First-principles data

We ran r2SCAN on monoclinic BaRu<sub>2</sub>O<sub>8</sub>(110) surface [C2/m, No. 12] (film thickness 4.7 Å) and found that its mean distance to the nearest neighbour is 1.818 Å, its distance between the film's outermost nuclei is 3.773 Å and its shortest distance between two atoms is 1.716 Å.
We ran r2SCAN on tetragonal SrIr<sub>2</sub>Si<sub>2</sub>(100) surface [P4/nmm, No. 129] (film thickness 6.2 Å) and found that its mean distance to the nearest neighbour is 2.537 Å, its distance between the film's outermost nuclei is 4.514 Å and its shortest distance between two atoms is 2.362 Å.
When monoclinic FrSeO<sub>2</sub>F(010) surface [P2<sub>1</sub>/m, No. 11] (film thickness 13.2 Å) is calculated with HSE06, the mean distance to the nearest neighbour is 1.968 Å, the distance between the film's outermost nuclei is 12.35 Å and the shortest distance between two atoms is 1.619 Å.
When monoclinic Cu<sub>7</sub>Al<sub>3</sub>(100) surface [C2/m, No. 12] (film thickness 19.2 Å) is calculated with r2SCAN, the mean distance to the nearest neighbour is 2.511 Å, the distance between the film's outermost nuclei is 17.70 Å and the shortest distance between two atoms is 2.439 Å.